Computed values

transition-state theory on r2SCAN+rVV10 run on amorphous SiO2 surface with an OH density of 4.1 nm⁻², reaction [C4H10O3P]* + Mo(CO)6 → [C4H10O3P]Mo(CO)5* + CO at a full inhibitor layer of butylphosphonic acid (bound by BuPO3H2 + OH* → PC4H10O3* + H2O; 3.4 per nm²), less one molecule per cell,, A = 1.45 nm², P = 10 Pa (remark: not checked against measurements; one patch of a glass that a learned potential made; the separated products may be too high; the slab has a lower form; with estimated vibrations) finished: Arrhenius activation energy of desorption of the gaseous product (250 °C) = 0.08 eV, log10 of the prefactor of desorption of the gaseous product in s⁻¹ (250 °C) = 13.5, log10 of the rate constant of desorption of the gaseous product in s⁻¹ (250 °C) = 12.8